Simulation summary

[InCl6]³⁻(aq), oct., spin mult. 1
functional: B3LYP-D4/C-PCM with 12 explicit outer waters
mean bond length from In to Cl: 2.583 Å
number of hydrogen bonds donated to the outer waters: 0.00
number of hydrogen bonds accepted from the outer waters: 12

aqueous [InCl(OH)(H2O)4]⁺, octahedral, singlet
functional: B3LYP-D4/C-PCM with 12 explicit outer waters
mean bond length from In to Cl: 2.472 Å
mean bond length from In to hydroxide: 2.114 Å
mean bond length from In to water: 2.255 Å
number of hydrogen bonds donated to the outer waters: 9
number of hydrogen bonds accepted from the outer waters: 5

water-solvated [InCl2(OH)(H2O)3] complex, oct., spin mult. 1
functional: B3LYP-D4/C-PCM with 12 explicit outer waters
mean bond length from In to Cl: 2.516 Å
mean bond length from In to hydroxide: 2.122 Å
mean bond length from In to water: 2.269 Å
number of hydrogen bonds donated to the outer waters: 7
number of hydrogen bonds accepted from the outer waters: 5